WMo3Te2Se6 (P-6m2) by r²SCAN+rVV10 -> shear elastic modulus 34.5 GPa, Young's modulus 83.5 GPa, Poisson ratio 0.21, density 7.62 g/cm³, bulk modulus (K) 37.7 GPa, universal anisotropy index (5G_V/GR + KV/KR − 6) 3.5
Ca3Ni8Cu (R-3m) by r2SCAN -> shear elastic modulus 50.8 GPa, Young's modulus 132 GPa, Poisson ratio 0.30, density 6.30 g/cm³, bulk modulus (K) 110 GPa, universal anisotropy index (5G_V/GR + KV/KR − 6) 0.19
CrVO3 (R-3) by r²SCAN+U -> shear elastic modulus 109 GPa, Young's modulus 281 GPa, Poisson ratio 0.30, density 5.05 g/cm³, bulk modulus (K) 229 GPa, universal anisotropy index (5G_V/GR + KV/KR − 6) 0.08
Ce2WN4 (I4/mmm) by r2SCAN -> shear elastic modulus 109 GPa, Young's modulus 278 GPa, Poisson ratio 0.27, density 9.01 g/cm³, bulk modulus (K) 203 GPa, universal anisotropy index (5G_V/GR + KV/KR − 6) 0.27
Ti4MnSb2 (I4/mcm) by r2SCAN -> shear elastic modulus 58.7 GPa, Young's modulus 143 GPa, Poisson ratio 0.22, density 6.08 g/cm³, bulk modulus (K) 83.6 GPa, universal anisotropy index (5G_V/GR + KV/KR − 6) 0.07
Ni3PdSi4 (P21/m) by r2SCAN -> shear elastic modulus 79.9 GPa, Young's modulus 208 GPa, Poisson ratio 0.30, density 6.48 g/cm³, bulk modulus (K) 176 GPa, universal anisotropy index (5G_V/GR + KV/KR − 6) 1.7
Zr3RhAu2Al3 (P-62m) by r2SCAN -> shear elastic modulus 71.6 GPa, Young's modulus 185 GPa, Poisson ratio 0.29, density 8.69 g/cm³, bulk modulus (K) 150 GPa, universal anisotropy index (5G_V/GR + KV/KR − 6) 0.43
Ca3NiTiO6 (R-3c) by r²SCAN+U -> shear elastic modulus 70.3 GPa, Young's modulus 177 GPa, Poisson ratio 0.26, density 4.08 g/cm³, bulk modulus (K) 121 GPa, universal anisotropy index (5G_V/GR + KV/KR − 6) 0.40
HoZn2 (Imma) by r2SCAN -> shear elastic modulus 46.9 GPa, Young's modulus 117 GPa, Poisson ratio 0.24, density 8.49 g/cm³, bulk modulus (K) 75.7 GPa, universal anisotropy index (5G_V/GR + KV/KR − 6) 0.21
Au2AgGa (P4/mmm) by r2SCAN -> shear elastic modulus 9.0 GPa, Young's modulus 26.2 GPa, Poisson ratio 0.46, density 13.9 g/cm³, bulk modulus (K) 116 GPa, universal anisotropy index (5G_V/GR + KV/KR − 6) 4.9
MgPd2 (Pnma) by r2SCAN -> shear elastic modulus 43.5 GPa, Young's modulus 117 GPa, Poisson ratio 0.35, density 8.59 g/cm³, bulk modulus (K) 127 GPa, universal anisotropy index (5G_V/GR + KV/KR − 6) 1.7
LaMgAu4Sn2 (R-3m) by r2SCAN -> shear elastic modulus 11.5 GPa, Young's modulus 32.8 GPa, Poisson ratio 0.43, density 11.4 g/cm³, bulk modulus (K) 78.2 GPa, universal anisotropy index (5G_V/GR + KV/KR − 6) 12